{"formula": "AuGa2SrZn", "sg": "I-4m2", "xc": "r2SCAN meta-GGA", "density of states N(E) averaged over approximately E_F ± 0.2 eV [states/eV per atom]": 0.407, "isotropically averaged Drude plasma energy [eV]": 5.951, "ab-plane unscreened plasma frequency [eV]": 5.819, "Drude plasma energy ħω_p along the c axis [eV]": 6.207, "directionally averaged resistivity–mean free path product [10⁻¹⁶ Ω m²]": 12.15, "basal-plane resistivity scaling figure of merit (ρ_0λ) [10⁻¹⁶ Ω m²]": 11.78}
{"formula": "Bi2LaNi", "sg": "P4/nmm", "case": "constrained to the LaPdBi2 lattice", "xc": "rev-vdW-DF2", "density of states N(E) averaged over approximately E_F ± 0.2 eV [states/eV per atom]": 0.738}
{"formula": "HfPbSe3Te", "sg": "P3m1", "xc": "HSE06+D3(BJ)", "density of states N(E) averaged over approximately E_F ± 0.2 eV [states/eV per atom]": 0.109}
{"formula": "Cr2CuGa2Ni2Ru", "sg": "C222", "xc": "DFT-LDA", "remark": "not the ground state", "density of states N(E) averaged over approximately E_F ± 0.2 eV [states/eV per atom]": 0.894, "spin polarisation near the Fermi level [%]": 30.22, "highest spin magnetic moment among all atomic sites [Bohr magnetons]": 1.719}